{"compound": "tetragonal Rb2MgCdF6", "space_group": "P4/mmm", "system": "Zn-for-Cd substitution (Zn_{Cd}), 1 in 4", "method": "HSE06", "remark": "doubtful: it includes the strain energy of another functional's geometry", "substitution energy [eV]": -0.6}
{"compound": "cubic HfZrZn4", "space_group": "F-43m", "system": "Al-for-Zn substitution (Al_{Zn}), 1 in 16", "method": "GGA-PBEsol", "substitution energy [eV]": -0.5}
{"compound": "trirutile ZnTa2O6", "system": "Mo-for-Zn substitution (Mo_{Zn}), 1 in 4", "method": "HSE06", "substitution energy [eV]": 1.4}
{"compound": "trigonal BaCu2GeSe4", "space_group": "P3_121", "system": "Hg-for-Cu substitution (Hg_{Cu}), 1 in 6", "method": "SevenNet-l3i5 (machine-learned potential)", "substitution energy [eV]": 0.3}
{"compound": "tetragonal Pd5ZnBi", "space_group": "P4/mmm", "system": "P-for-Bi substitution (P_{Bi}), 1 in 4", "method": "mBEEF", "substitution energy [eV]": 0.0}
{"compound": "zinc-blende CdSe", "space_group": "F-43m", "system": "Au substituting for Cd, 1 in 16", "method": "r²SCAN", "substitution energy [eV]": 2.5}
{"compound": "monoclinic Cd5Hg3Se4Te4", "space_group": "Pm", "system": "P-for-Te substitution (P_{Te}) (site 1 of 4), 1 in 8", "method": "vdW-DF-C09", "remark": "doubtful: it includes the strain energy of another functional's geometry", "substitution energy [eV]": 1.1}
{"compound": "LiMoS2", "space_group": "P-1", "system": "N substituting for S (site 3 of 4), 1 in 24", "method": "PET-OMat-S (machine-learned potential)", "substitution energy [eV]": 1.7}
{"compound": "Ga2SSeTe", "space_group": "Cc", "system": "As substituting for Se, 1 in 6", "method": "MACE-MPA-0 (machine-learned potential)", "substitution energy [eV]": 1.3}
{"compound": "PtPdSn4", "space_group": "P4/mmm", "system": "Ag substituting for Pt, 1 in 4", "method": "r²SCAN+D3(BJ)", "remark": "doubtful: it includes the strain energy of another functional's geometry", "substitution energy [eV]": 1.8}
{"compound": "RhCo4Al5", "space_group": "P4/mmm", "system": "Ir substituting for Rh, 1 in 4", "method": "r²SCAN", "remark": "doubtful", "substitution energy [eV]": -0.3}
{"compound": "monoclinic In2Ga3As3Sb2", "space_group": "Cm", "system": "Te-for-As substitution (Te_{As}) (site 1 of 3), 1 in 9", "method": "GAM", "remark": "doubtful", "substitution energy [eV]": -0.1}
{"compound": "tetragonal Mg2Rh9Zn", "space_group": "P4/mmm", "system": "Cu-for-Rh substitution (Cu_{Rh}) (site 1 of 4), 1 in 36", "method": "HSE06", "substitution energy [eV]": 0.2}
{"compound": "trigonal Ti3CrAl2C2", "space_group": "P3m1", "system": "Zr-for-Ti substitution (Zr_{Ti}) (site 3 of 3), 1 in 12", "method": "SCAN+rVV10", "remark": "doubtful: it includes the strain energy of another functional's geometry", "substitution energy [eV]": 0.6}
{"compound": "tetragonal PdAl5", "space_group": "I4/mcm", "system": "Ni-for-Pd substitution (Ni_{Pd}), 1 in 8", "method": "HSE06", "substitution energy [eV]": 0.7}
{"compound": "CoNi2Al4", "space_group": "R-3m", "system": "Fe substituting for Ni, 1 in 8", "method": "SevenNet-l3i5 (machine-learned potential)", "substitution energy [eV]": 0.7}
{"compound": "cubic YB6", "space_group": "Pm-3m", "system": "Mg-for-Y substitution (Mg_{Y}), 1 in 8", "method": "PET-OMat-S (machine-learned potential)", "substitution energy [eV]": 2.6}
{"compound": "triclinic In4AlAsSb4", "space_group": "P1", "system": "Ga-for-In substitution (Ga_{In}) (site 4 of 4), 1 in 12", "method": "GGA-PBEsol", "substitution energy [eV]": -0.1}
{"compound": "orthorhombic Y5Si3", "space_group": "Fmmm", "system": "Ge-for-Si substitution (Ge_{Si}) (10-fold site), 1 in 12", "method": "PET-OMAD-S (machine-learned potential)", "substitution energy [eV]": -0.3}
{"compound": "orthorhombic Nb2FePtSn2", "space_group": "Fdd2", "system": "Tl-for-Sn substitution (Tl_{Sn}), 1 in 8", "method": "r²SCAN+rVV10", "remark": "doubtful", "substitution energy [eV]": 1.6}
{"compound": "orthorhombic CaCo2Ga3", "space_group": "Cmcm", "system": "Cd-for-Ga substitution (Cd_{Ga}) (9-fold site), 1 in 12", "method": "r²SCAN", "substitution energy [eV]": 1.5}
{"compound": "BiTlF6", "space_group": "R-3", "system": "Pb substituting for Bi, 1 in 4", "method": "SCAN", "remark": "doubtful: it includes the strain energy of another functional's geometry", "substitution energy [eV]": 1.3}
{"compound": "rhombohedral LiNbO3", "space_group": "R3c", "system": "B-for-Li substitution (B_{Li}), 1 in 8", "method": "r²SCAN+D3(BJ)", "substitution energy [eV]": 3.2}
{"compound": "Pd6ZnBi", "space_group": "P4/mmm", "system": "Pb substituting for Bi, 1 in 4", "method": "HSE06", "substitution energy [eV]": 0.1}
{"compound": "3R-CuAlO2", "system": "Cr-for-Al substitution (Cr_{Al}), 1 in 16", "method": "r²SCAN+rVV10", "substitution energy [eV]": 2.2}
{"compound": "fcc Fe", "space_group": "Fm-3m", "system": "Ge at a substitutional site (Ge_{Fe}), 1 in 27", "method": "r²SCAN+rVV10", "substitution energy [eV]": -0.6}
{"compound": "chalcopyrite ZnSiP2", "system": "Fe-for-Si substitution (Fe_{Si}), 1 in 8", "method": "GGA-PBEsol", "substitution energy [eV]": 1.5}
{"compound": "monoclinic MoB", "space_group": "C2/c", "system": "Mg-for-Mo substitution (Mg_{Mo}), 1 in 14", "method": "r²SCAN-L", "remark": "doubtful: it includes the strain energy of another functional's geometry", "substitution energy [eV]": 0.8}
{"compound": "tetragonal SnSe", "space_group": "I4/m", "system": "Bi-for-Sn substitution (Bi_{Sn}), 1 in 12", "method": "r²SCAN", "substitution energy [eV]": 1.0}
{"compound": "cubic PdSe2", "system": "Be-for-Pd substitution (Be_{Pd}), 1 in 16", "method": "PET-OMAD-S (machine-learned potential)", "substitution energy [eV]": 0.3}
{"compound": "chalcopyrite ZnSiAs2", "system": "Te-for-As substitution (Te_{As}), 1 in 16", "method": "r²SCAN", "substitution energy [eV]": 1.5}
{"compound": "trigonal Hf3ZrS7Se", "space_group": "P3m1", "system": "I-for-S substitution (I_{S}) (site 1 of 7), 1 in 28", "method": "LDA", "remark": "doubtful: it includes the strain energy of another functional's geometry", "substitution energy [eV]": 0.4}